First-principles data

Ag2YSbS4 (P2/m, no. 10) by r2SCAN shifted to the HSE06 gap => refractive index at long wavelengths 3.33, electronic permittivity 11.1, refractive index at 589 nm 4.42, birefringence at long wavelengths 0.305, birefringence at 589 nm 0.602, onset of direct absorption at 1 per μm 1.75 eV
Sr2GaNbO6 (C2/m) by r2SCAN shifted to the HSE06 gap => refractive index at long wavelengths 2.05, electronic permittivity 4.20, refractive index at 589 nm 2.10, birefringence at long wavelengths 0.008, birefringence at 589 nm 0.008, Abbe number 32
BaLa2IrO6(O2) (P2/m) by r2SCAN shifted to the HSE06 gap => refractive index at long wavelengths 2.47, electronic permittivity 6.09, refractive index at 589 nm 3.41, birefringence at long wavelengths 0.108, birefringence at 589 nm 0.727, onset of direct absorption at 1 per μm 2.06 eV
Be4Te3Se (P-4m2) by r2SCAN shifted to the HSE06 gap => refractive index at long wavelengths 2.56, electronic permittivity 6.55, refractive index at 589 nm 2.69, birefringence at long wavelengths 0.007, birefringence at 589 nm 0.012, onset of direct absorption at 1 per μm 3.72 eV